With ωB97M-V//ωB97X-D3(BJ), we obtain for the gas-phase dissociation GaH2Me⁻ → GaH2⁻ + CH3 (remark: not checked against measurements) a dissociation energy at 0 K of 2.09 eV.
Calculations on a Ga atom (bonded to 4 O; 2.77 Å from the defect) at an O vacancy (charge +2; the missing O was bonded to 2 In and 1 Ga; nearest metals In at 2.4 Å, Ga at 2.6 Å, Ga at 2.8 Å, In at 3.0 Å and Ga at 3.2 Å) in amorphous In-Ga-Zn-O (In:Ga:Zn = 1:2:1) with HSE06 on r²SCAN geometries (remark: such values missed their lab check; a learned potential made the glass) yield a quadrupole coupling C_Q of ⁷¹Ga of 20.2 MHz.
With r²SCAN+rVV10, we obtain for Os grown pseudomorphically on Cu(110) (2-monolayer film) a work function of 5.25 eV, a shortest distance from the first layer to substrate Cu of 2.66 Å, a Bader charge per atom of the first layer of -0.06 e, a magnitude of the top layer's Hirshfeld spin moment per atom of 0.00 μB and a top layer's d-band centre relative to the Fermi level of -1.82 eV.
With r²SCAN+rVV10//rev-vdW-DF2, we obtain for SiHN(CH₃)₂* dissociation to N(CH₃)₂* + SiH* over the Ru/Si-terminated CsCl-type RuSi(110) slab (remark: not checked against measurements) a reaction energy (each species adsorbed separately) of 0.95 eV.
With transition-state theory on HSE06-D3(BJ)//r²SCAN+rVV10, we obtain for the etch step *Al + *NH2 + HI(g) → *Al-I + NH3(g) (HI turning NH2 into NH3) on AlN(0001) with NH₂ and NH₃ coadsorbed on first-layer Al at fractional coverages of 0.75 and 0.25, respectively (1.00 nm² surface cell) (remark: not checked against measurements; a higher saddle may lie on the way; the polar slab has an unscreened field; the products lie above the transition state; the saddle covers only a later part of the step; the saddle may be that of another motion) a log10 of the rate of crossing the barrier in s⁻¹ (from the gas at 1 Torr, per free site, 25 °C) of 2.3, a log10 of the rate of crossing the barrier in s⁻¹ (from the gas at 1 Torr, per free site, 250 °C) of 2.2, a log10 of the rate of crossing the barrier in s⁻¹ (from the gas at 1 Torr, per free site, 600 °C) of 2.1, a log10 of the rate constant of crossing the barrier in s⁻¹ (from the start of the path, 25 °C) of 6.6, a log10 of the rate constant of crossing the barrier in s⁻¹ (from the start of the path, 250 °C) of 9.4 and a log10 of the rate constant of crossing the barrier in s⁻¹ (from the start of the path, 600 °C) of 10.9.
With rev-vdW-DF2, we obtain for B2* on Si-terminated NbSi₂(101̄2) (remark: this method missed its lab check) a formation energy (against BH3(g) and H2(g)) of -1.62 eV.
With r²SCAN-D4//ωB97X-D3(BJ), we obtain for the gas-phase dissociative electron attachment e⁻ + SiHI → SiH⁻ + I (remark: not checked against measurements) a thermochemical threshold energy at 0 K of 1.57 eV.
With HSE06 ΔSCF on r²SCAN geometries, we obtain for Zn on Al's site in α-Al2O3 [R-3c] (charge -1, atom: Al with 6 O at 1.90 to 1.92 Å, 2.7 Å from the defect) (remark: such values missed their lab check, which had only other elements) a core-level Al 2p binding-energy shift (relative to the perfect crystal) of -0.64 eV.
Calculations on monoclinic (P21/c) ZrO2 with Al on 6.25% of the cation sites and Ta on 6.25% of the cation sites (clamped to the polar phase's (001) plane at +2% biaxial strain, in its own lowest orientation, one quasi-random Zr28Al2Ta2O64 cell) with r²SCAN+rVV10 (remark: not checked against measurements) yield a mean static permittivity (at fixed strain) of 19.9, a static permittivity normal to the film (at fixed strain, with its long axis in the film's plane and its twofold axis in the film's plane) of 22.5, a mean optical permittivity of 4.82, a lowest principal static permittivity (at fixed strain) of 16.7, a middle principal static permittivity (at fixed strain) of 20.6 and a highest principal static permittivity (at fixed strain) of 22.5.
With ωB97X-D3(BJ), we obtain for gaseous Si(SiMe3)Cl2⁺ (singlet, cation of: dichloro(trimethylsilyl)silicon) a Hirshfeld charge on the central Si atom of 0.48 e, a Hirshfeld charge on the trimethylsilyl ligand of 0.43 e and a Hirshfeld charge on each Cl atom of 0.04 e.
With r2SCAN meta-GGA, we obtain for the point defect Zn_Si in beta-trisilicon tetranitride (global-minimum configuration found for each charge state) (remark: not checked against measurements) a relaxation volume (charge -2, Fermi level at the valence band top) of 9.3 Å³, a relaxation volume (charge -2, Fermi level at the conduction band bottom) of 4.7 Å³, a slope of the formation energy with tensile biaxial strain in the (001) plane (charge -2, Fermi level at the valence band top) of -207 meV/%, a slope of the formation energy with tensile strain under uniaxial stress along [100] (charge -2, Fermi level at the valence band top, minimum over orientations) of -87 meV/% and a slope of the formation energy with tensile strain under uniaxial stress along [100] (charge -2, Fermi level at the valence band top, maximum over orientations) of -23 meV/%.
With HSE06 on r²SCAN geometries, we obtain for an O atom (bonded to 2 In and 2 Zn at 1.97 to 2.19 Å) in amorphous In-Ga-Zn oxide (In:Ga:Zn = 1:1:4) (defect-free, quenched sample 2) (remark: such values missed their lab check; a learned potential made the glass) a quadrupole coupling C_Q of ¹⁷O of 1.95 MHz.
With r²SCAN+rVV10, we obtain for 1-hexyne adsorbed on amorphous SiO₂ surface with an OH density of 4.1 nm⁻² (1.45 nm² supercell) (remark: one patch of a glass that a learned potential made; the slab has a lower form) a change in the cell's dipole moment on adsorption (positive if its positive end points outward) of 0.06 e Å, a zero-point correction to the adsorption energy of 0.03 eV and a harmonic entropy of adsorption (250 °C, 1 bar) of -173 J/(mol K).
Calculations on the reaction MoCl5 → MoCl4* + Cl* (dissociative adsorption) on bare Cu(110) (1.08 nm² cell) with RPBE//r²SCAN+rVV10 (remark: r2SCAN+rVV10 missed its lab check on barriers) yield an activation barrier (from the adsorbed state) of 0.29 eV, a transition-state energy (relative to the separated reactants) of -1.88 eV and a reverse barrier of 0.45 eV.
Calculations on the Σ9(221)[11̄0] STGB in CsCl-type NiAl with S substituted for Al (solute coverage 4.06 atoms/nm²) with r2SCAN meta-GGA (remark: a lower structure may exist; the solute changed the boundary's structure) yield a shortest S-Ni distance of 2.20 Å, a shortest S-Al distance of 2.53 Å, a Bader charge of the S solute of -1.07 e and an expansion normal to the boundary, relative to the clean one of -0.07 Å.
Calculations on the isolated neutral Ag–Cd diatomic system (lowest electronic state found, relative to the separated-atom limit) with scalar-relativistic CCSD(T) (remark: not checked against measurements; less sure, as one determinant describes the pair poorly) yield an interaction energy (1.3 Å apart) of 73.88 eV.
With r²SCAN-D4/SMD//B3LYP-D4, we obtain for the breaking of the Zr-O bond in a cluster model of ZrO₂, Zr(OH)₂F-OZr(OH)₃, on reaction with HF₂⁻ in the aqueous phase (3 additional explicit water molecules, 1 M etchant, pathway in which the metal first binds the incoming group) (remark: this method missed its lab check; includes the metal's uptake of water; the metal may hold too few waters; forms with a further bridge, which can be much lower, were left out) a Gibbs energy of the reactant complex relative to the separated reactants (25 °C) of -65.5 kJ/mol, a Gibbs energy of the first transition state relative to the separated reactants (Zr-F forms, 25 °C) of -52.9 kJ/mol, a Gibbs energy of the first intermediate relative to the separated reactants (with the bond whole and a new group other than water on the metal, 25 °C) of -121.9 kJ/mol, a Gibbs energy of the second transition state relative to the separated reactants (Zr-F forms, 25 °C) of -88.4 kJ/mol, a Gibbs energy of the second intermediate relative to the separated reactants (with the bond whole and a new group other than water on the metal, 25 °C) of -153.6 kJ/mol and a Gibbs energy of the third transition state relative to the separated reactants (Zr-O breaks, 25 °C) of -100.9 kJ/mol.
Calculations on a free-standing 1.71 nm thick (0001) film of Ru [P63/mmc] (8 atomic layers, with 7.9 N atoms/nm² adsorbed in an ordered layer on the top face, 300 K, current along [1-100]) with RPBE on rescaled r²SCAN geometries (remark: not checked against measurements) yield a ballistic conductance per width (Fermi level shifted by -0.2 eV) of 27.8 G₀/nm, a ballistic conductance per width (Fermi level shifted by -0.1 eV) of 28.3 G₀/nm, a ballistic conductance per width (Fermi level shifted by +0.1 eV) of 29.2 G₀/nm and a ballistic conductance per width (Fermi level shifted by +0.2 eV) of 30.6 G₀/nm.
With rev-vdW-DF2, we obtain for the loss of one H atom from adsorbed CH₃NH to the Mo(110) surface, leaving CH₃N* and H* (remark: this method missed its lab check) an activation barrier from the adsorbed reactant of 0.37 eV.
With r2SCAN meta-GGA, we obtain for an O atom (neighbours Ga at 1.80 Å (which has 3 O), Zn at 1.98 Å (4 O), In at 2.12 Å (5 O); 2.98 Å from the defect) at an O vacancy (charge +1; the missing O was bonded to 1 In, 1 Ga and 2 Zn; nearest metals Ga at 2.0 Å, Zn at 2.1 Å, Zn at 2.3 Å, In at 2.6 Å and Ga at 3.3 Å) in amorphous In-Ga-Zn-O (In:Ga:Zn = 3:1:2) (remark: a learned potential made the glass; this form is never the stable one in HSE06) a net s spin on the atom (in its PAW sphere) of 0.006 electrons and a net p spin on the atom (in its PAW sphere) of 0.083 electrons.
Calculations on the N_O–Li_Zn center in indium gallium zinc oxide [P2/m, monoclinic] (Ga and Zn ordered in rows, charge -1, spin 1/2, on the O site with 2 Ga and 2 Zn at a mean 2.03 Å, about Cs symmetry, nucleus: In with 6 O at 2.15 to 2.22 Å, 3.14 Å from the atom with the most spin) with DD-PBE0 on HSE06 geometries yield a quadrupole coupling eQVzz/h of ¹¹⁵In of 151 MHz and a net spin on the atom (in its Voronoi cell) of -0.001 electrons.
Calculations on hexanethiol adsorbed on amorphous HfO2 with 6.7 OH per nm² (1.19 nm² cell) with HSE06-D3(BJ)//r²SCAN+rVV10 (remark: not checked against measurements; one patch of a glass that a learned potential made) yield a molecular adsorption energy (negative if bound) of -1.46 eV.
Calculations on tetragonal (P42/nmc) ZrO2 with In on 6.25% of the cation sites and Ta on 6.25% of the cation sites (stress-free, one quasi-random Zr28In2Ta2O64 cell) with r²SCAN+rVV10 yield a mean Bader charge of In of 2.03 e, a mean Bader charge of Zr of 2.70 e, a mean Bader charge of Ta of 3.03 e and a mean Bader charge of O of -1.34 e.
Calculations on a Si atom (in SiH2; bonded to 2 H, and to 2 Si and Ti of the surface) of reacted SiH2I2 (split into SiH2 (on Si and Ti) and 2 × I (on Ti)) on pristine C54 TiSi₂(001) (coverage = 0.64/nm2) with r²SCAN+rVV10 (remark: the thin slab distorts; the surface is metastable, as it has a lower form; other products may be lower) yield a shortest bond length Si-H of 1.49 Å, a longest bond length Si-H of 1.63 Å, a bond length Si-Si (to the surface) of 2.31 Å, a bond length Si-Ti (to the surface) of 2.66 Å and a height above the adsorbate-free surface's top heavy atom of 1.8 Å.
Calculations on I⁺ fragment ion production via e⁻ + ZrCl₃I → ZrCl₃ + I⁺ + 2e⁻ in the gas phase with r²SCAN-D4//ωB97X-D3(BJ) (remark: not checked against measurements; includes a large, rough spin-orbit shift) yield a thermochemical threshold energy at 0 K of 13.82 eV.
With transition-state theory on optB88-vdW//r²SCAN+rVV10, we obtain for the reaction [C2H5O]* + MoCl5 → Cl* + [C2H5O]MoCl4 at a full inhibitor layer of ethanol (bound by EtOH → C2H5O* + ½ H2; 6.7 per nm²) on clean TiN (100) facet (lateral cell area 1.78 nm², under 10 Pa of gas) (remark: not checked against measurements; each molecule is taken to wait as the bound ion; from a constrained structure, not a true saddle; with estimated vibrations) a log10 of the reaction probability per collision (400 °C) of -11.8.
Calculations on the reaction Cu(hfac)2* → Cu(hfac)* + hfac* on Al-terminated θ-CuAl2(001) precovered with 0.5 hfac per nm² (1.83 nm² cell, hfac: hexafluoroacetylacetonate) with harmonic transition-state theory on optB88-vdW//rev-vdW-DF2 (remark: the same calculation in rev-vdW-DF2 missed its lab check on clean surfaces' barriers; an adsorbed state may be short-lived; it may split as it lands; the surface itself rearranges; no saddle was found on the path; may be too fast, as any rise to the separated fragments isn't counted) yield a log10 of the forward rate constant in s⁻¹ (200 °C) of 13.0, a log10 of the forward rate constant in s⁻¹ (300 °C) of 13.1 and a log10 of the forward rate constant in s⁻¹ (400 °C) of 13.1.
Calculations on an isolated pair of neutral He and Au atoms (lowest electronic state found, head-on collision, by centre-of-mass energy) with scalar-relativistic Hartree-Fock (remark: not checked against measurements) yield a distance of closest approach (at 1 eV) of 1.856 Å, a distance of closest approach (at 3 eV) of 1.471 Å, a distance of closest approach (at 10 eV) of 1.161 Å, a distance of closest approach (at 30 eV) of 0.919 Å, a distance of closest approach (at 100 eV) of 0.673 Å and a distance of closest approach (at 300 eV) of 0.4805 Å.
With HSE06 + transition-state theory with a kT/h prefactor, we obtain for oxygen vacancy near the a-HfO₂/a-In₂O₃ interface (0.3 Å into the amorphous In2O3 from interface 2, total charge +1, reaction: H in the O vacancy → the vacancy + H on a nearby anion) (remark: one path at one site in one model; not checked against measurements) a log10 of the zero-point-corrected forward rate per second (at 125 °C) of -4.4 and a log10 of the zero-point-corrected forward rate per second (at 400 °C) of 2.9.
Calculations on the reaction MoOF4 → MoF4* + O* on bare Co(0001) slab (lateral cell area 0.84 nm², under 10 Pa of gas) with transition-state theory on optB88-vdW//r²SCAN+rVV10 (remark: r2SCAN+rVV10 missed its lab check on sticking probabilities; a higher saddle may lie on the way; a lower path may exist; a structure isn't fully relaxed; the adsorbed molecule has a nearly broken bond; the product can fall back, so it assumes a further step that takes 1 s; with estimated vibrations) yield a log10 of the net rate per site in s⁻¹, ignoring competing reactions (150 °C) of 0.1, a log10 of the net rate per site in s⁻¹, ignoring competing reactions (250 °C) of -1.8, a log10 of the net rate per site in s⁻¹, ignoring competing reactions (350 °C) of -3.6 and a log10 of the net rate per site in s⁻¹, ignoring competing reactions (450 °C) of -4.9.
Calculations on Dy/F co-substituted rutile TiO₂ (1 Ti-site Dy and 1 O-site F per 8 f.u.) (lowest in energy of the arrangements tried, relaxed to σij = 0, Cm space group, indexed on the ideal rutile cell with a ≤ b) with DFT (PBEsol) (remark: not checked against measurements) yield a lattice constant a of 4.710 Å, a lattice constant b of 4.710 Å, a lattice constant c of 3.016 Å, a volume per formula unit of 33.39 Å³ and a largest deviation of a cell angle from 90° of 3.6 degrees.
Calculations on a Ga atom (bonded to 4 O; 3.33 Å from the defect) (the lower in coupling of 2 such) at an O vacancy (charge +2; the missing O was bonded to 3 Ga; nearest metals Ga at 2.0 Å, Ga at 2.1 Å, Ga at 2.5 Å, In at 3.0 Å and Ga at 3.3 Å) in amorphous indium-gallium oxide (1:5 In:Ga) with r2SCAN meta-GGA (remark: such values missed their lab check; a learned potential made the glass; the sign means little, as η is near 1) yield a quadrupole coupling C_Q of ⁷¹Ga of -18.1 MHz and a field-gradient asymmetry η of 0.96.